| Formula | Space group | Theory | Lowest optical-branch frequency at the BZ center (negative for an imaginary mode) [cm^-1] |
|---|---|---|---|
| FeCo₄Pd | P6/mmm | PBEsol | 83.20 |
| Hf3Pd2Pb3 | P-62m | PET-MAD-S 1.6 (machine-learned potential) | 39.10 |
| HgSnBi₂ | Fm3̄m | PET-OMAD-S (machine-learned potential) | 52.82 |
| Cd3MgS3Se | Amm2 | MACE-MPA-0+D3(BJ) (machine-learned potential) | 28.08 |